* Ag₂La₂O₂Br₅ in C2/m: HSE calculated E_gap 1.9 eV
* Zr₂CaBaO₆ in Cmcm: HSE calculated E_gap 5.0 eV
* SiH3F in Cmc21: rev-vdW-DF2 calculated E_gap 5.6 eV
* Mn₆Na₅Sb₄As₂ in Cmm2: r²SCAN calculated E_gap 0.0 eV
* KNaNi2F6 in R32: HSE calculated E_gap 6.3 eV
* NiScAs in F-43m: HSE calculated E_gap 0.7 eV
* HgMg₂As₂ in P3m1: HSE calculated E_gap 0.4 eV
* BeSiN₂ in Pm: r2SCANh calculated E_gap 5.9 eV